According to rev-vdW-DF2, SiH₂CH₃ on the Co/Si-terminated (100) surface of CoSi at an initial PF₃ coverage of 4.3 nm⁻² (slab area 1.17 × 10⁻¹⁴ cm² per cell) has a d_min(Si–Co), adsorbate Si to surface Co of 2.33 angstrom, a shortest Si-Si bond length at the adsorbate/surface interface of 2.40 angstrom, a d_min(H–Co), adsorbate H to surface Co of 1.58 angstrom, a longest intra-adsorbate C-H bond length of 1.10 angstrom, a carbon–silicon bond length in the adsorbate of 1.87 angstrom and a longest intra-adsorbate Si-H bond length of 1.68 angstrom.